DFT results

When CaCuO₂(110) in Cmmm (18.9 Å thick) is calculated with DFT-r2SCAN, the work function Φ is 5.78 eV.

We ran DFT-r2SCAN on HfTaSi in Ima2 and found that its cell volume per atom is 17.1 Å^3/atom.

We ran PET-OMat-S (machine-learned potential) on InGaAl₈N₁₀ in P4/m and found that its Hill shear modulus is 169.6 GPa, its Young's modulus (Voigt–Reuss–Hill average) is 405.8 GPa, its maximum phonon frequency at Γ (simulation cell) is 786.0 cm^-1, its formation energy referenced to the I4/m phases of GaAl₄N₅ and InAl₄N₅ is 9.866 meV per atom, its Poisson's ratio (Voigt–Reuss–Hill average) is 0.196 and its aggregate compressional wave velocity V_P is 9.512 km/s.

When Ba₂Zn₂O₂SeTe(11-20) in P3m1 (6.3 Å thick) is calculated with DFT-r2SCAN, the ionisation energy is 4.52 eV.

When USiO₄ in I4₁/a is calculated with MACE-MPA-0 (machine-learned potential), the Hill shear modulus is 66.29 GPa, the Young's modulus (Voigt–Reuss–Hill average) is 179.2 GPa, the elastic stiffness coefficient c11 is 301.1 GPa, the elastic stiffness coefficient c12 is 168.1 GPa, the elastic stiffness coefficient c13 is 152.3 GPa and the elastic stiffness coefficient c33 is 265.1 GPa.

We ran DFT-PBEsol on the Cu_As[0] defect in K₃Cu₃As₂ in R-3m (32-atom host supercell, chemical potentials taken from the elemental phases) and found that its E_form is 3.20 eV.

When the (110) surface of Ni4Si in I4/m (15.3 Å film) is calculated with DFT-HSE06 (remark: doubtful: it includes the strain energy of another functional's geometry), the surface energy is 2.36 J/m2.

When Sn substituting for V in LaVO4 in P21/c (1 in 4) is calculated with DFT-HSE06, the a is 6.847 Å, the lattice parameter b is 7.315 Å, the cell parameter along the c axis is 8.296 Å, the average nearest-neighbor distance at the 4-coordinate dopant site is 1.972 Å and the atomic volume change ΔΩ/Ω_0 is 2.976 %.